crystal	system	functional	Mayer bond order (MBO) of the additional N–B bond linking the reactants	sum of Hirshfeld charges on the atoms of the first reactant [e]
reactant complex of the gas-phase addition Nb((CH3)3CN)(N(CH3)2)3 + BH3 → NbH(BH2NC(CH3)3)(N(CH3)2)3	singlet	ωB97X-D3(BJ)	0.87	0.26